DFT results

Ti2Cu3 intermetallic in P4/nmm was studied in PBEsol, where its density equals 7.142 g/cm³, its mean distance to the nearest neighbour equals 2.558 Å, its lattice constant a equals 3.107 Å, its lattice constant c equals 13.79 Å and its mean distance from the Ti site to its 12 nearest neighbours equals 2.739 Å. Experiment gives it a = 3.13, c = 13.95 Å (tetragonal).
Within r²SCAN+rVV10, CrFCl2 in Immm (+1% biaxial strain in the (001) plane) (remark: doubtful) is found to have a mean electron mass of 1.19 electron masses.
platinum aluminum oxide (PtAlO4) in P-42_1m was studied in OFR2 (remark: doubtful: it includes the strain energy of another functional's geometry), where its energy relative to the I41md order equals 4.515 meV/atom.
Within rev-vdW-DF2, cadmium tin copper oxide (Cd2SnCuO4) in Imm2 is found to have an energy of formation of -0.9 eV per atom.